[r2SCAN ΔSCF on r2SCAN+rVV10 geometries] bare (0001)-oriented cobalt surface, surface Co atom (bonded to H and 9 Co; level with the adsorbate-free surface's top heavy atom; one of 2 alike) beside the adsorbed product of the step GeH4 → GeH3* + H*, adsorption density 1.19 nm⁻² (remark: its lab check passed, but had no case like this; its calibration, in a metal, may not carry over; the product may have lower forms; about the mean of a spin-split line): binding energy of the Co 2p3/2 photoemission line (zero at the Fermi level, calibrated using one measured line) = 778.35 eV